With r²SCAN, we obtain for Co4MnGe6 [No. 121] a volume of 14.4 Å³ per atom.